Calculated properties

With r²SCAN+rVV10, we obtain for the band of the umbrella of SnH3 bonded to Si (one mode per cell) at the reacting site after the step SnH4(g) → SnH3* + H* (at two bonded surface atoms (bare Si and bare Si)) on otherwise hydrogen-terminated Si(110) surface (in-plane cell area of 1.3 nm²) (remark: the product may have lower forms) a harmonic wavenumber of 667 cm^-1 and a harmonic frequency ω of the deuterated analog (D for H) of 481 cm^-1.
With DFT-PBEsol, we obtain for the band of the symmetric C-H stretch of CH3 bonded to Al (3 modes per cell) at the reacting site after the step O-SiMe3* + [AlMe2(OiPr)]2 → O-Al2Me3(OiPr)2* + SiMe4 (earlier: SiMe3(NMe2) binds at O-H and loses NMe2 as HNMe2) on alpha-cristobalite SiO2 (101) surface carrying 4.9 × 10¹⁴ single silanols/cm² (in-plane cell area of 1.6 nm²) (remark: such values missed their lab check in r2SCAN+rVV10; the product may have lower forms) a mean harmonic wavenumber weighted by IR intensity of 2923 cm^-1.